DFT results

compound  space group  system  functional  result
TaNbC2  R-3m  -  DFT-r2SCAN  volume 11.3 A^3/atom
CuZnO2  #115  -  DFT-PBEsol  DOS near EF (about ±0.2 eV) 0.654 states/eV per atom; mean magnitude of the group velocity on the Fermi surface 1.896 10⁵ m/s; spin polarisation in the vicinity of the Fermi level -38.75 %; maximum site-projected spin moment 0.488 μ_B
GaAl2As3  #119  -  DFT-r2SCAN  bulk modulus B0 75 GPa
ZrTi3O8  #21  uniaxial [001] strain of -1%  DFT-PBE  lattice constant a 5.471 angstrom; unit-cell edge length b 10.07 angstrom; c lattice constant 5.402 angstrom; density 4.048 g/cm3; nearest-neighbor distance averaged over all atoms 1.952 angstrom; shortest bond length from O to its first coordination sphere 1.922 angstrom